Task: estimate the r²SCAN+U+rVV10 result for CsCaMnBr5 (C2/c).
Answer: minimum Mn–Br interatomic distance 2.51 Å, minimum Ca–Br interatomic distance 2.76 Å and minimum Cs–Br interatomic distance 3.49 Å

Task: estimate the r²SCAN+rVV10 result for C7H7KO6S (P-1).
Answer: minimum H–O interatomic distance 0.97 Å, minimum H–C interatomic distance 1.08 Å, minimum C–O interatomic distance 1.22 Å, nearest-neighbour spacing d(C–C) 1.39 Å, minimum O–S interatomic distance 1.46 Å and minimum K–O interatomic distance 2.66 Å

Task: estimate the r²SCAN result for Mg₂MnIn₃S₈ (C2/m).
Answer: minimum Mn–S interatomic distance 2.42 Å, minimum Mg–S interatomic distance 2.44 Å and minimum In–S interatomic distance 2.58 Å

Q: What does r²SCAN give for Fe₃Co (P2/m)?
A: The minimum Fe–Co interatomic distance is 2.45 Å and the nearest-neighbour spacing d(Fe–Fe) is 2.45 Å.

Task: estimate the r²SCAN result for La₂Ir₂Sn (Immm).
Answer: nearest-neighbour spacing d(Ir–Ir) 2.58 Å, minimum Ir–Sn interatomic distance 2.80 Å and minimum La–Ir interatomic distance 3.11 Å

Task: estimate the r²SCAN+rVV10 result for AgBi₂InSe₅ (Cmc2₁).
Answer: minimum Ag–Se interatomic distance 2.60 Å, minimum In–Se interatomic distance 2.68 Å and minimum Bi–Se interatomic distance 2.71 Å

Task: estimate the r²SCAN+U result for Ba₂CrO₄ (P2₁/m).
Answer: minimum Cr–O interatomic distance 1.76 Å and minimum Ba–O interatomic distance 2.64 Å

Task: estimate the r²SCAN result for TaCo₂Ni (P4/mmm).
Answer: minimum Co–Ni interatomic distance 2.54 Å and minimum Ta–Co interatomic distance 2.54 Å

Task: estimate the r²SCAN result for LiHoZrS₄ (Imma).
Answer: minimum Li–S interatomic distance 2.44 Å, minimum Zr–S interatomic distance 2.56 Å and minimum Ho–S interatomic distance 2.70 Å

Q: What does r²SCAN+rVV10 give for Cs₃La₂BiSe₆ (C2/m)?
A: The minimum Bi–Se interatomic distance is 2.98 Å, the minimum La–Se interatomic distance is 3.03 Å and the minimum Cs–Se interatomic distance is 3.59 Å.

Q: What does r²SCAN give for LaFe₉Al₂ (P4/mbm)?
A: The nearest-neighbour spacing d(Fe–Fe) is 2.43 Å, the minimum Fe–Al interatomic distance is 2.73 Å and the minimum La–Fe interatomic distance is 3.10 Å.

Task: estimate the r²SCAN result for Ti₂S₃ (C2/c).
Answer: minimum Ti–S interatomic distance 2.38 Å

Q: What does r²SCAN give for Hf₂AgZn₂ (P4/mbm)?
A: The nearest-neighbour spacing d(Zn–Zn) is 2.47 Å, the minimum Ag–Zn interatomic distance is 2.62 Å and the minimum Hf–Zn interatomic distance is 2.75 Å.

Task: estimate the r²SCAN+rVV10 result for Li3Sr2Br7 (Cmc21).
Answer: minimum Li–Br interatomic distance 2.50 Å and minimum Sr–Br interatomic distance 2.98 Å

Task: estimate the r²SCAN+U result for Na2CuP2O7 (C2/c).
Answer: minimum P–O interatomic distance 1.50 Å, minimum Cu–O interatomic distance 1.91 Å and minimum Na–O interatomic distance 2.30 Å

Task: estimate the r²SCAN result for Zn₃V₂TeO₁₀ (P2₁/c).
Answer: minimum V–O interatomic distance 1.66 Å, minimum Te–O interatomic distance 1.88 Å and minimum Zn–O interatomic distance 1.89 Å

Task: estimate the r²SCAN result for Sr₂AgAu₆Ge (C2/m).
Answer: minimum Au–Ge interatomic distance 2.58 Å, minimum Ag–Au interatomic distance 2.73 Å and minimum Sr–Au interatomic distance 3.25 Å

Q: What does r²SCAN give for CoNi (Pnma)?
A: The nearest-neighbour spacing d(Co–Co) is 2.44 Å and the nearest-neighbour spacing d(Ni–Ni) is 2.44 Å.

Q: What does r²SCAN give for GaPu₃S₆ (Cmc2₁)?
A: The minimum Ga–S interatomic distance is 2.27 Å and the minimum Pu–S interatomic distance is 2.72 Å.

Task: estimate the r²SCAN+U result for SrLaNiO₄ (I4mm).
Answer: minimum Ni–O interatomic distance 1.92 Å, minimum La–O interatomic distance 2.37 Å and minimum Sr–O interatomic distance 2.46 Å

Task: estimate the r²SCAN+U result for Cs₃SrNi₂F₉ (P3̄m1).
Answer: minimum Ni–F interatomic distance 2.01 Å, minimum Sr–F interatomic distance 2.40 Å and minimum Cs–F interatomic distance 3.03 Å

Task: estimate the r²SCAN+rVV10 result for C12H16FeN2O8 (C2/m).
Answer: minimum H–O interatomic distance 0.98 Å, minimum H–C interatomic distance 1.08 Å, minimum C–O interatomic distance 1.26 Å, minimum N–C interatomic distance 1.34 Å, nearest-neighbour spacing d(C–C) 1.38 Å and minimum Fe–O interatomic distance 2.12 Å

Task: estimate the r²SCAN result for FrNp₂O₆ (P1̄).
Answer: minimum Np–O interatomic distance 1.93 Å and minimum Fr–O interatomic distance 3.44 Å

Q: What does r²SCAN+rVV10 give for CsBeInI₄ (P2₁/m)?
A: The minimum Be–I interatomic distance is 2.41 Å, the minimum In–I interatomic distance is 3.40 Å and the minimum Cs–I interatomic distance is 3.75 Å.